the reaction CH3CCH* → CH3CC* + H* on W(110); optB88-vdW//rev-vdW-DF2 (remark: not checked against measurements); reaction energy for separately adsorbed reactants and products 0.00 eV
hexagonal (wurtzite) ZnO(0001), hydroxylated with 5.6 bridging OH per nm², reaction O-ZnCl* + H2O → O-Zn(OH)* + HCl (co-reactant's ligand exchange; following O-H* + ZnCl2 → O-ZnCl* + HCl; the grafted Zn is bonded to one O and one OH of the surface), calculated in a cell of 1.08 square nanometers; HSE06-D3(BJ)//r²SCAN+rVV10 (remark: the polar slab has an unscreened field; the reference surface relaxed to a lower form; the surface rearranged as it relaxed); calculated pre-reaction bandgap of the thin slab with surface states included 2.31 eV; vacuum-aligned highest occupied eigenvalue of the initial slab -6.14 eV; vacuum-aligned lowest empty level of the slab before the surface reaction -3.83 eV